First-principles data

With DFT (r2SCAN), we obtain for Sr10Fe10O29 [Pmmm] a net magnetic moment of 0.00 μB per atom.
With PBE0, we obtain for MnZr7(P2O7)8 [P-1] a volume of 14.4 Å³ per atom.
Calculations on Zr3N [R-3c] (compare: mixture) with RPBE against the same mixture relaxed again yield an energy in RPBE above the mixture of its competing phases of 9 meV per atom.
With DFT (r2SCAN), we obtain for the (210) facet of TaW [Fd-3m] a work function of 4.21 eV.
Calculations on Zn3TeS2 [Cc] with r2SCAN+rVV10, without spin-orbit coupling, at 300 K yield a density-of-states mass of the electrons of 0.17 mₑ and a density-of-states mass of the holes of 1.02 mₑ.
Calculations on silicon(IV) fluoride [I-43m] with r2SCAN+rVV10 yield a net magnetic moment of 0.00 μB per atom.
With DD-RSH-CAM with spin-orbit coupling, we obtain for double perovskite tricalcium tellurate a calculated excess of the least direct gap over the band gap by DD-RSH-CAM of 0.30 eV.
With DFT (r2SCAN), we obtain for the (110) facet of Heusler Co2FeGe [Fm-3m] (remark: on (110), N next to Co and Fe, H to Co) a barrier to splitting adsorbed NH3 in r2SCAN of 1.00 eV, a barrier to splitting gaseous NH3 in r2SCAN of 0.23 eV and a transition-state energy for splitting NH3 in r2SCAN of 0.226 eV.
Calculations on Bi8PdGe7Se20 [Cm] with r2SCAN+rVV10 yield a volume of 25.8 Å³ per atom.
Calculations on the (100) facet of Er2SnTe [I41/amd] with r2SCAN+rVV10 yield a surface energy of 0.77 J/m².
Calculations on NaLiTe [P4/nmm] with r2SCAN+rVV10 yield a density of 3.55 g/cm³, an energy above competing phases of -21 meV/atom and a cohesive energy of 2.91 eV/atom.
With r2SCAN+D4, we obtain for the (0001) facet of ScSbS3 [R3m] (remark: may be polar) a surface energy of 0.18 J/m².
Calculations on inverse spinel diiron nickel tetraoxide [P4122] with r2SCAN+U yield an overpotential of oxygen evolution of 0.88 V, a free energy of the step from OH to O of 2.11 eV and a free energy of adsorbed OH of 1.50 eV.
With the study of adsorption in BEEF-vdW (on RPBE's structures), we obtain for the (001) facet of ZrMoN [P4/nmm] a spread of the adsorption energy of O over BEEF-vdW's ensemble of 0.39 eV.
With DFT (PBEsol), we obtain for the (20-21) facet of Ti3C2As [P63/mmc] a surface energy of 2.05 J/m².
Calculations on stannite Cu2BeSnS4 with the study of doping limits (r2SCAN+rVV10, against HSE06's band edges) yield a n-type doping limit below the conduction-band bottom of 0.425 eV and a p-type doping limit above the valence-band top of -0.03 eV.
With r2SCANh, we obtain for Zn12GeSi5O24 [P1] a calculated least direct gap of 4.33 eV, a calculated band gap with spin-orbit coupling of 4.33 eV, a density of 4.38 g/cm³ and an energy above competing phases of 2 meV/atom.
With DFT (r2SCAN), we obtain for Zn2VN3 [Cmc21] a density of 5.39 g/cm³, an energy above competing phases of -126 meV/atom and a cohesive energy of 4.24 eV/atom.
Calculations on the (111) surface of Hg8Zn3TiTe12 [P1] with r2SCAN+rVV10 yield a surface energy of 0.33 J/m².
With the study of adsorption in HSE06 (starting from r2SCAN's structures), we obtain for the (100) facet of Li5GeAs3 [C2/c] an adsorption energy of S by HSE06 of -0.34 eV.
Calculations on Ca3VN3 [Cmcm] with hybrid DFT (HSE06) yield a calculated least direct gap of 1.88 eV.
Calculations on KPtN [P42/mmc] with DFT (r2SCAN) yield a bulk modulus of 75 GPa.
Calculations on the (100) facet of zinc aluminum sulfide [Fd-3m] with r2SCAN+rVV10 yield a surface energy of 0.81 J/m².
With DFT (PBEsol), we obtain for stannite Cu2HgSiTe4 a bulk modulus of 57 GPa.
Calculations on La5In3 [I4/mcm] with r2SCAN+rVV10 yield a density of 6.65 g/cm³, an energy above competing phases of -8 meV/atom, a cohesive energy of 4.18 eV/atom and a states at Fermi level of 0.79 per eV per atom.
Calculations on divanadium phosphide [Pnma] with r2SCAN+rVV10 yield a bulk modulus of 223 GPa.
With r2SCANh, we obtain for Bi3GaO6 [Cm] (NSP calculation) a calculated band gap of 3.56 eV.
With r2SCAN+U, we obtain for SrLaFeO4 [P4/nmm] a formation energy of -2.93 eV per atom.
With DFT (r2SCAN), we obtain for Pt9Ag17In [R3m] (NSP calculation) a density of 13.85 g/cm³, a cohesive energy of 3.86 eV/atom and a states at Fermi level of 0.356 per eV per atom.
With DFT (r2SCAN), we obtain for Mg2IrAl [P63/mmc] a volume of 17.3 Å³ per atom.
Calculations on Ca2Zr3O8 [C2/m] with DFT (r2SCAN) yield a bulk modulus of 122 GPa.
Calculations on Ca3FeAlHf2SiO12 [I-42d] with r2SCAN+U yield a calculated band gap of 3.35 eV.